Calculated properties

HSE06 on r²SCAN geometries gives an In atom (with a share of the trapped electrons; neighbours O at 2.10, 2.15 and 2.23 Å; nearest metal Zn at 2.78 Å; 1.76 Å from the defect) at an O vacancy (charge 0; the missing O was bonded to 1 In and 2 Zn; nearest metals In at 1.8 Å, Zn at 1.8 Å, Zn at 2.2 Å, Zn at 2.8 Å and In at 3.4 Å) in amorphous mixed oxide of indium, gallium and zinc in the atomic proportions 1:1:2 (remark: such values missed their lab check, which had only other elements; a learned potential made the glass) a quadrupole coupling C_Q of ¹¹⁵In of 297 MHz and a field-gradient asymmetry η of 0.85.

HSE06 on r²SCAN geometries predicts that an In atom (bonded to 6 O at 2.10 to 2.32 Å) in amorphous mixed oxide of indium, gallium and zinc in the atomic proportions 2:1:1 (no defects, quench #6) (remark: such values missed their lab check, which had only other elements; a learned potential made the glass) has a quadrupole coupling C_Q of ¹¹⁵In of 171 MHz.

HSE06 on r²SCAN geometries gives an In atom (bonded to 6 O; 3.86 Å from the defect) at an O vacancy holding two H (charge 0; as two H on metals; the missing O was bonded to 2 Ga and 1 Zn; nearest metals Ga at 1.7 Å, Ga at 1.9 Å, Zn at 2.0 Å, Zn at 3.8 Å and In at 3.9 Å) in amorphous InGaZnO$_{4}$ (remark: such values missed their lab check, which had only other elements; a learned potential made the glass; the sign means little, as η is near 1) a quadrupole coupling C_Q of ¹¹⁵In of -228 MHz.

HSE06 on r²SCAN geometries gives an In atom (bonded to 5 O; to 6 O without the defect; 2.62 Å from the defect) at interstitial H (charge -1; as a hydroxyl; nearest metals Zn at 2.4 Å, In at 2.5 Å, In at 2.6 Å, In at 2.9 Å and In at 3.1 Å) in amorphous mixed oxide of indium, gallium and zinc in the atomic proportions 5:1:3 (remark: such values missed their lab check, which had only other elements; a learned potential made the glass; it may ionize in a larger cell; metals trap two of the electrons, and in HSE06 such forms are almost never as stable as charge +1; includes a lasting rearrangement of the glass) a quadrupole coupling C_Q of ¹¹⁵In of 144 MHz.

r2SCAN gives an In atom (bonded to 5 O; 3.00 Å from the defect) at an O vacancy (charge 0; the missing O was bonded to 3 In and 1 Zn; nearest metals In at 1.7 Å, Zn at 1.8 Å, In at 2.2 Å, In at 3.0 Å and In at 3.3 Å) in a-In-Zn-O (cation ratio In:Zn = 2:1) (remark: such values missed their lab check, which had only other elements; a learned potential made the glass; it may ionize in a larger cell) a quadrupole coupling C_Q of ¹¹⁵In of -334 MHz and a field-gradient asymmetry η of 0.84.

HSE06 on r²SCAN geometries gives an In atom (bonded to 6 O; 3.50 Å from the defect) at an O vacancy (charge 0; the missing O was bonded to 3 In and 1 Ga; nearest metals Ga at 1.6 Å, In at 1.8 Å, In at 2.4 Å, In at 2.7 Å and In at 3.4 Å) in amorphous mixed oxide of indium, gallium and zinc in the atomic proportions 3:1:1 (remark: such values missed their lab check, which had only other elements; a learned potential made the glass) a quadrupole coupling C_Q of ¹¹⁵In of -263 MHz.

LAK on r²SCAN geometries predicts that an In atom (bonded to 6 O; 3.35 Å from the defect) at an O vacancy holding one H (charge -1; as H on metal; the missing O was bonded to 2 In and 1 Zn; nearest metals In at 1.6 Å, In at 1.8 Å, Zn at 2.3 Å, In at 3.2 Å and In at 3.3 Å) in amorphous In-Zn oxide (In:Zn = 1:1) (remark: such values missed their lab check, which had only other elements; a learned potential made the glass; the structure isn't a minimum in HSE06; it may ionize in a larger cell; metals trap two of the electrons, and in HSE06 such forms are almost never as stable as charge +1) has a quadrupole coupling C_Q of ¹¹⁵In of -163 MHz.

r2SCAN gives an In atom (bonded to 6 O; 3.90 Å from the defect) at interstitial H (charge -1; as H on metal; nearest metals Zn at 1.6 Å, Zn at 2.0 Å, Ga at 2.5 Å, In at 3.2 Å and In at 3.2 Å) in amorphous In-Ga-Zn oxide (In:Ga:Zn = 4:2:3) (remark: such values missed their lab check, which had only other elements; a learned potential made the glass; usually not the lowest form at this charge) a quadrupole coupling C_Q of ¹¹⁵In of -253 MHz and a field-gradient asymmetry η of 0.20.

HSE06 on r²SCAN geometries gives an In atom (with a share of the trapped electrons; neighbours O at 2.14, 2.18 and 2.31 Å; nearest metal Ga at 2.70 Å; 3.66 Å from the defect) at interstitial H (charge -1; as a hydroxyl; nearest metals In at 2.6 Å, In at 2.8 Å, Ga at 2.9 Å, Ga at 3.0 Å and Ga at 3.4 Å) in a-In-Ga-O (cation ratio In:Ga = 1:2) (remark: such values missed their lab check, which had only other elements; a learned potential made the glass; metals trap two of the electrons, and in HSE06 such forms are almost never as stable as charge +1) a quadrupole coupling C_Q of ¹¹⁵In of -354 MHz and a field-gradient asymmetry η of 0.71.

HSE06 on r²SCAN geometries predicts that an In atom (bonded to 6 O; to 5 O without the defect; 2.81 Å from the defect) at interstitial H (charge +1; as a hydroxyl; nearest metals Zn at 2.5 Å, Ga at 2.5 Å, In at 2.6 Å, In at 2.8 Å and In at 2.9 Å) in amorphous In-Ga-Zn oxide (In:Ga:Zn = 3:1:2) (remark: such values missed their lab check, which had only other elements; a learned potential made the glass) has a quadrupole coupling C_Q of ¹¹⁵In of -112 MHz.

r²SCAN with semicore states gives an In atom (bonded to 6 O at 2.08 to 2.33 Å) (the lower in coupling of 2 such) in amorphous mixed oxide of indium, gallium and zinc in the atomic proportions 5:1:6 (no defects, quench #3) (remark: such values missed their lab check, which had only other elements; a learned potential made the glass) a quadrupole coupling C_Q of ¹¹⁵In of -252 MHz.

r2SCAN predicts that an In atom (bonded to 6 O at 2.09 to 2.27 Å) in amorphous In2O3 (defect-free, quenched sample 4) (remark: such values missed their lab check, which had only other elements; a learned potential made the glass) has a quadrupole coupling C_Q of ¹¹⁵In of 178 MHz and a field-gradient asymmetry η of 0.06.